Calculated properties

We ran r2SCAN on LiCaAs [P4/nmm] and found that its heat of formation is -1.22 eV atom⁻¹.
We ran PBEsol+DMFT on a substitutional O impurity at the N site (site 3 of 4) in Ta4Nb3N7 [P-6m2] (dopant: O, 14.3%) and found that its highest long-lived on-site d-electron moment in the paramagnetic (PM) phase is 0.152 Bohr magnetons and its max. d-shell μ_inst is 1.599 Bohr magnetons.
We ran HSEsol on Nb2WSi6 [C222] and found that its Debye temperature from elastic constants is 673.4 K.
We ran HSE06 on a (100)-oriented surface of InCrO3 [Pnma] (t_film = 10.7 Å) (remark: not the ground state) and found that its largest local spin magnetic moment μ_spin is 2.584 Bohr magnetons.
When a (010)-oriented surface of Ca2CdSb2 [Cmc2_1] (t_film = 8.6 Å) is calculated with PET-MAD-S 1.6+D3(BJ) (machine-learned potential), the surface energy γ is 0.81 J/m2.
We ran SevenNet-l3i5 (machine-learned potential) on a neutral vacancy on the Pb sublattice (site 6 of 6) in Pb3SnS3Se [Cm] (vs. pure elements, 48 atoms/cell) and found that its E_form is 0.87 eV.
When a (010)-oriented surface of laurionite-type SrHOI (t_film = 10.5 Å) is calculated with r2SCAN+D3(BJ), the computed minimum direct band gap is 4.001 eV.
When a neutral vacancy on the B sublattice in Na2B2Se7 [P-1] (44 atoms/cell) is calculated with PBEsol, the total spin magnetic moment of the cell is 1 Bohr magnetons and the largest local spin magnetic moment μ_spin is 0.284 Bohr magnetons.
We ran PBEsol on a (010)-oriented surface of FeCo3Pt [P2_1/m] (t_film = 5.4 Å) and found that its DOS within ~0.2 eV of EF is 1.163 states/eV per atom, its spin polarization P close to the Fermi level is -66.78 % and its largest local spin magnetic moment μ_spin is 2.992 Bohr magnetons.
When Pt3Ti2NiAl9 [R3] is calculated with PBEsol, the heat of formation is -0.54 eV atom⁻¹.
When Ba2CaRuO6 [Fm-3m] is calculated with HSEsol (remark: not the ground state), the DOS within ~0.4 eV of EF is 0.300 states/eV per atom, the spin polarization P close to the Fermi level is 99.92 % and the largest local spin magnetic moment μ_spin is 1.244 Bohr magnetons.
When neutral H at an interstitial site in ordered CdS0.25Se0.75 [C2/m] (32 atoms/cell) is calculated with r2SCAN+D3(BJ)-ATM, the DOS within ~0.4 eV of EF is 0.070 states/eV per atom.
We ran PBEsol on a (010)-oriented surface of LaHS2 [P2_1/m] (t_film = 13.2 Å) and found that its VBM depth below vacuum is 5.59 eV.
When a (010)-oriented surface of MgTiO3 (magnesium titanate) [P-1] (t_film = 9.7 Å) is calculated with r2SCAN, the VBM depth below vacuum is 7.56 eV.
We ran PBEsol on a (11-20)-oriented surface of Sn3SeTe2 [P-3m1] (t_film = 6.5 Å) (remark: doubtful) and found that its workfunction is 4.30 eV.
We ran HSE06 on a (100) film of AgNiO2 (about 10 Å thick (on the ordered crystal's own axes)) (remark: doubtful) and found that its VBM depth below vacuum is 5.97 eV.